Calculated properties

Ta₂Hf₂GeSi (space group P4mm, No. 99)
functional: hybrid DFT (HSE06)
remark: without LO-TO splitting
highest zone-center phonon: 397 cm-1

ordered Hg₀.₇₅Zn₀.₂₅S (space group I4̄2m, No. 121)
functional: PET-MAD-S 1.6 (machine-learned potential)
remark: without LO-TO splitting
highest zone-center phonon: 291 cm-1

Al₃NP₂ (space group Imm2, No. 44), at 15 GPa
functional: DFT-PBEsol
remark: without LO-TO splitting
highest zone-center phonon: 750 cm-1

FeCo₄Ge₃ (space group P4/mmm, No. 123)
functional: DFT (r2SCAN)
remark: without LO-TO splitting
highest zone-center phonon: 287 cm-1

YAgSSe (space group Cmm2)
functional: DFT (r2SCAN)
remark: without LO-TO splitting
highest zone-center phonon: 296 cm-1

RbAgMgCl₄ (space group I4mm, No. 107)
functional: DFT (r2SCAN)
remark: without LO-TO splitting
highest zone-center phonon: 366 cm-1

TaNi₂Cu (space group I4̄m2, No. 119)
functional: DFT-PBEsol
remark: without LO-TO splitting
highest zone-center phonon: 240 cm-1

Cd₂SiSeS₃ (space group P1, No. 1)
functional: PET-OMAD-S (machine-learned potential)
remark: without LO-TO splitting
highest zone-center phonon: 505 cm-1

ordered Sn₁.₅Ge₁.₅N₄ (space group R3̄m, No. 166)
functional: PET-MAD-S 1.6 (machine-learned potential)
remark: without LO-TO splitting
highest zone-center phonon: 828 cm-1

AuC2N3 (space group Cmcm)
functional: rVV10
remark: without LO-TO splitting
highest zone-center phonon: 2349 cm-1

CaAuHg₃ (space group I4mm, No. 107)
functional: PET-OMat-S (machine-learned potential)
remark: without LO-TO splitting
highest zone-center phonon: 131 cm-1

CaCo₂Si₂ (space group I4/mmm, No. 139)
functional: hybrid DFT (HSE06)
remark: without LO-TO splitting
highest zone-center phonon: 408 cm-1

Ag2HgZrSTe3 (space group Cm)
functional: DFT (r2SCAN)
remark: without LO-TO splitting
highest zone-center phonon: 365 cm-1

YCd2SbO6 (space group R3)
functional: DFT-PBEsol
remark: without LO-TO splitting
highest zone-center phonon: 687 cm-1

ZrTa2N (space group P4/nmm)
functional: PET-OMAD-S (machine-learned potential)
remark: without LO-TO splitting
highest zone-center phonon: 539 cm-1

ZnAu₂Al (space group P4/mmm, No. 123)
functional: hybrid DFT (HSE06)
remark: without LO-TO splitting
highest zone-center phonon: 240 cm-1

Ga4In2PSb5 (space group P3m1)
functional: SG4
remark: without LO-TO splitting
highest zone-center phonon: 334 cm-1

MnFeCoSn (space group Pmmm, No. 47)
functional: hybrid DFT (HSE06)
remark: doubtful: it relaxed to a cell whose proportions differ from the given one's by over 8%; without LO-TO splitting
highest zone-center phonon: 247 cm-1

Pb6HfO8 (space group Fm-3m)
functional: hybrid DFT (HSE06)
remark: without LO-TO splitting
highest zone-center phonon: 568 cm-1

PZT 50/50 (space group Cm, No. 8), -4.5% biaxial strain in the (010) plane
functional: hybrid DFT (HSE06)
remark: without LO-TO splitting
highest zone-center phonon: 841 cm-1

WHfTaC₃ (space group Imm2, No. 44)
functional: DFT-PBEsol
remark: without LO-TO splitting
highest zone-center phonon: 666 cm-1

BaPt₃ (space group R3̄m, No. 166), -3% uniaxial strain along [11-20]
functional: MACE-MPA-0 (machine-learned potential)
remark: without LO-TO splitting
highest zone-center phonon: 182 cm-1

chalcopyrite zinc tin nitride
functional: DFT-PBEsol
remark: without LO-TO splitting
highest zone-center phonon: 638 cm-1

Ga2In2Te5Se (space group Cm)
functional: HSE06+D3(BJ)
remark: without LO-TO splitting
highest zone-center phonon: 264 cm-1

InGaAlP₃ (space group Pmm2, No. 25)
functional: GFN1-xTB (tight binding)
remark: without LO-TO splitting
highest zone-center phonon: 402 cm-1

Cd₃Sn₂Se₂Te₃ (space group R3m, No. 160), on the lattice of Pb3Sn2Se2Te3
functional: MACE-MPA-0 (machine-learned potential)
remark: without LO-TO splitting
highest zone-center phonon: 139 cm-1

RbCs₂P (space group Fm3̄m, No. 225)
functional: DFT-PBEsol
remark: without LO-TO splitting
highest zone-center phonon: 111 cm-1

Mg₃AlN₃ (space group P4/mmm, No. 123)
functional: HISS
remark: without LO-TO splitting
highest zone-center phonon: 1064 cm-1

SrGeF6 (space group R-3)
functional: HSEsol+SOC
remark: without LO-TO splitting
highest zone-center phonon: 666 cm-1

chromium diboride (space group R3̄m, No. 166)
functional: DFT-PBEsol
remark: without LO-TO splitting
highest zone-center phonon: 1061 cm-1

KAuTe (space group P6₃/mmc, No. 194)
functional: DFT-PBEsol
remark: without LO-TO splitting
highest zone-center phonon: 130 cm-1

Cu2HgSnSe2Te2 (space group Fmm2)
functional: DFT-PBEsol
remark: without LO-TO splitting
highest zone-center phonon: 204 cm-1